Task: estimate the r²SCAN+rVV10 result for a substrate-free HfO2 film 5 cation layers thick, cut parallel to the (101) plane of the tetragonal P42/nmc crystal (indexed on a 3.6 × 3.6 × 5.2 Å cell, with 4 × (O added as a peroxide) on each face per 45 Å² cell) (remark: not checked against measurements; it may have no barrier to the lower form; only metastable).
Answer: Δd_1,2/d_bulk (cation layers counted from the surface, average of both surfaces) 5.5 % and Δd_2,3/d_bulk (cation layers counted from the surface, average of both surfaces) 0.9 %